First-principles data

amorphous SiO2 with 4.1 OH per nm², surface O atom (bonded to Si, and to Al of the adsorbate; 2.2 Å below the adsorbate-free surface's top heavy atom) beside reacted AlMe3 (split into C2H6Al (on O) and CH3 (on Si)), coverage 0.69 per nm²
functional: PBEsol ΔSCF on r2SCAN+rVV10 geometries
remark: its lab check passed, but had no case like this; one small patch, and a learned potential made the glass; the surface is metastable, as it has a lower form; other products may be lower
O 1s core-level binding energy (CLBE, from the surface's pre-adsorption vacuum level, aligned to one measured peak): 536.61 eV
XPS chemical shift of O 1s from the substrate component: -1.55 eV

hydroxylated α-Al2O3(0001), with 15.3 bridging OH per nm², O atom (in C8H10O2Ru; bonded to C; one of 2 alike) of the adsorbed product of the step Ru(dmbd)(CO)3 → Ru(dmbd)(CO)2* + CO (dmbd = 2,3-dimethylbutadiene), coverage 0.73 per nm²
functional: r2SCAN ΔSCF on r2SCAN+rVV10 geometries
remark: its lab check passed, but had no case like this; the product may have lower forms
O 1s core-level binding energy (CLBE, from the surface's pre-adsorption vacuum level, aligned to one measured peak): 537.70 eV
XPS chemical shift of O 1s from the substrate component: 3.46 eV
O 1s XPS shift due to initial-state effects, measured from the substrate's own peak: 3.51 eV
relaxation contribution to the O 1s chemical shift with respect to the substrate peak: -0.05 eV

clean m-HfO$_{2}$($\bar{1}$11), surface O atom (bonded to 3 Hf; 0.5 Å below the surface's top heavy atom; one of 6 alike)
functional: HSE06 ΔSCF on r2SCAN+rVV10 geometries
remark: its lab check passed, but had no case like this
vacuum-referenced O 1s core-level binding energy calibrated against one experimental peak: 535.17 eV
XPS chemical shift of O 1s from the substrate component: -0.32 eV